Computed values

Compound	Space group	Case	Functional	Remark	VBM depth below vacuum [eV]
orthorhombic calcium chloride(010) surface	Pnnm, No. 58	16.2 Å film	PBEsol	-	7.79
ordered In₀.₅Ga₀.₅S	R3m, No. 160	2D sheet, 2 layers	HSE06	doubtful	6.25